{"compound": "wurtzite AlN", "space_group": "P63mc", "system": "Mg on Al's site next to Zn on Al's site, charge +1, spin 3/2, about C1 symmetry", "method": "r2SCAN on HSE06 geometries", "remark": "the ground state is unsure", "sum of Al atomic spin populations [electrons]": 0.00, "sum of Mg atomic spin populations [electrons]": 0.04, "sum of N atomic spin populations [electrons]": 2.85, "sum of Zn atomic spin populations [electrons]": 0.12}